Simulation summary

C2N2S (Pbca), +1% biaxial strain in the (100) plane; r²SCAN+D3(BJ); calculated electronic band gap 3.99 eV
Cs2 Pb1 S4 Zn2 (C2/m, No. 12); mBJ; calculated electronic band gap 2.47 eV
B2 Cs4 Li1 Na1 P4 (Cm, No. 8); r²SCAN+rVV10; calculated electronic band gap 2.04 eV
As2 S3 (P2_1/m, No. 11); r²SCANh; calculated electronic band gap 1.08 eV [measured: As2 S3 (amorphous): optical gap = 2.36 eV (298 K, Tauc gap)]
C1 N3 Ti2 V2 (Cmmm, No. 65), +1.2% uniaxial strain along [001]; DFT-PBEsol; calculated electronic band gap 0.00 eV
Pd3 Pt3 Sc1 Y5 (Imm2, No. 44); PBEsol+DMFT; calculated electronic band gap 0.00 eV
Co2 Ga3 In1 Y4 (Cm, No. 8), +1.5% uniaxial strain along [010]; TM; calculated electronic band gap 0.00 eV
Al3 As1 In1 N3 (Cm, No. 8), on the lattice of InAl3N3P; DFT-HSE06; calculated electronic band gap 0.00 eV
Al5 Ni3 Pt2 (C2/m, No. 12), +1.5% biaxial strain in the (001) plane; optB88-vdW; calculated electronic band gap 0.00 eV
HfTi3Si2C6 (P3m1), +0.8% uniaxial strain along [11-20]; DFT-HSE06; calculated electronic band gap 1.38 eV
Fe1 Pd4 Ta1 (Cmmm, No. 65); DFT-HSE06; calculated electronic band gap 0.00 eV
alpha-PbO2 (Pbcn, No. 60); DFT-HSE06; calculated electronic band gap 0.18 eV [measured: PbO2 (β, P42/mnm): optical gap = 1.7 eV]
C6 Nb3 Ti2 W1 (P-3m1, No. 164); optB86b-vdW; calculated electronic band gap 0.00 eV
Cr1 N4 Ta4 W3 (I4mm, No. 107), -1.5% biaxial strain in the (001) plane; PBEsol+DMFT; calculated electronic band gap 0.00 eV
tetragonal rutile SnO2, -3% biaxial strain in the (100) plane; DFT-PBEsol; calculated electronic band gap 1.38 eV [measured: unstrained SnO2 (P42/mnm): band gap = 3.5 eV (approximate)]
Ag1 Ba1 Cu1 Se2 (Cmme, No. 67); HSE12+SOC; calculated electronic band gap 2.19 eV
Pt4 S1 (P-42_1c, No. 114); DFT-r2SCAN; calculated electronic band gap 0.00 eV
Cd1 S1 Se5 Zn5 (P3m1, No. 156); DFT-HSE06; calculated electronic band gap 2.31 eV
F6 Ge1 Li2 (R3, No. 146); DFT-r2SCAN; calculated electronic band gap 7.44 eV
Ag2 Mn1 S4 Si1 (I-42m, No. 121), spins up-up-down; DFT-HSE06; calculated electronic band gap 2.53 eV
Nb1 Ti3 (Pmmn, No. 59), +2.25% shear strain between [100] and [010]; DFT-PBEsol; calculated electronic band gap 0.00 eV [measured: unstrained Nb1 Ti3 (phase not stated): band gap = 0 eV (a metal, no gap)]
Bi3SbTe6 (R3m); DFT-HSE06; calculated electronic band gap 0.75 eV
ordered Cs0.5Na0.5Br (P4/nmm, No. 129), +1.5% biaxial strain in the (001) plane, other dimensions held; N12-SX; calculated electronic band gap 4.99 eV
pyrite PtN2, -1.6% biaxial strain in the (001) plane; TASK; calculated electronic band gap 1.93 eV
ZrSc2Pt3Hg3 (Amm2); DFT-PBEsol; calculated electronic band gap 0.00 eV
orthorhombic ZnSiN2, +3% shear strain between [001] and [100]; HSEsol; calculated electronic band gap 4.74 eV
K1 Ni2 P2 Sb2 (Immm, No. 71), +3% shear strain between [010] and [001]; optB88-vdW; calculated electronic band gap 0.00 eV
Ba2SiSe2S2 (P21/m); GW (G₀W₀@HSE06); calculated electronic band gap 4.09 eV
ordered Cs0.5Rb1.5S (P-4m2, No. 115); DFT-PBEsol; calculated electronic band gap 1.88 eV
Gd6 Ge1 Se2 Te3 (C2/m, No. 12); HISS (remark: not the ground state); calculated electronic band gap 0.00 eV
Cr1 Ir6 Sc1 (P4/mmm, No. 123); DFT (LDA); calculated electronic band gap 0.00 eV
Co1 Te1 Y3 (P2_1/m, No. 11), +4.5% shear strain between [010] and [100]; PBEsol+DMFT; calculated electronic band gap 0.00 eV